La$_{2}$S$_{2}$Te [#71]; GGA-PBEsol; formation energy from the elements: -1.95 eV per atom
Ba$_{2}$ZrPbO$_{6}$ [#225]; SevenNet-l3i5 (machine-learned potential); elastic Debye temperature θ$_{D}$: 415.9 K